Simulation summary

NiSnO3 [R-3], -0.75% uniaxial strain parallel to [11-20]
functional: HSE06
volume: 11 Å³ per atom

LiScPb2O6 [R3], -0.8% uniaxial strain parallel to [11-20]
functional: PBEsol
volume: 12 Å³ per atom

RhPt2Pd [P4/mmm]
functional: r2SCAN+rVV10
volume: 15 Å³ per atom

CaMgZnWO6 [R3]
functional: HSE06
volume: 12 Å³ per atom